Calculated properties

WCoRu3 (Cm), +0.5% uniaxial strain along [001] by r²SCAN → D(E) averaged from about 0.2 eV below to about 0.2 eV above EF 0.939 states/eV per atom, strain-induced change in total energy 0.298 meV per atom, tension-positive uniaxial stress 1.541 GPa
NbMoC2 (P-62m) by PET-OMat-S (machine-learned potential) → heat of formation -0.20 eV atom⁻¹
In4 O12 Sc1 Y3 (Pm, No. 6) by HSE → volume per atom 12.7 Å^3/atom
Cr1 Cu2 Fe5 (I4/mmm, No. 139) by GGA-PBEsol (remark: doubtful) → heat of formation 0.11 eV atom⁻¹